Computed values

## MnPd6Cu3 (#11)
r2SCAN results
heat of formation: -0.20 eV atom⁻¹

## Ba6P2BrCl3 (#12)
r2SCAN+rVV10 results
heat of formation: -2.02 eV atom⁻¹

## Y5Ir4Si14 (P21/c)
r2SCAN results
heat of formation: -0.81 eV atom⁻¹

## Ca2Au4GaAl3 (#115)
r2SCAN results
heat of formation: -0.66 eV atom⁻¹

## Li4Y3InS8 (R-3m)
r2SCAN results
heat of formation: -1.85 eV atom⁻¹

## CuNi2TeO6 (#1)
r2SCAN+U results
heat of formation: -1.14 eV atom⁻¹

## CdIrCl6 (C2)
r2SCAN+rVV10 results
heat of formation: -0.95 eV atom⁻¹

## La2OSe2 (#14)
r2SCAN results
heat of formation: -2.88 eV atom⁻¹

## InGaS2 (#15)
r2SCAN+rVV10 results
heat of formation: -0.66 eV atom⁻¹

## Y2Ru5InSi2 (#127)
r2SCAN results
heat of formation: -0.62 eV atom⁻¹

## ZrInBi (#139)
r2SCAN+rVV10 results
heat of formation: -0.31 eV atom⁻¹

## BaMg5Si2 (#71)
r2SCAN results
heat of formation: -0.24 eV atom⁻¹